Simulation summary

DFT-r2SCAN predicts that an Be atom occupying an Ru site in amorphous Ru80P20 (averaged over the different sites) (remark: not checked against measurements; a learned potential made the glass; some hops end in hardly any well; sites were chosen for an easy hop of the host's atom) has a jump barrier into an adjacent ruthenium vacancy of 0.46 eV.